An O atom (of a hydroxyl; neighbours In at 2.09 Å (which has 5 O), Zn at 2.09 Å (4 O), In at 2.27 Å (6 O); H at 1.001 Å; 1.0 Å from the defect) at interstitial H (charge +1; as a hydroxyl; nearest metals In at 2.4 Å, In at 2.7 Å, Zn at 2.8 Å, Ga at 2.8 Å and In at 2.9 Å) in amorphous InGaZnO4 was studied in HSE06 on r2SCAN geometries (remark: such values missed their lab check; a learned potential made the glass), where its electric quadrupole coupling constant C_Q of the O-17 nucleus equals -4.06 MHz and its η (EFG) equals 0.81.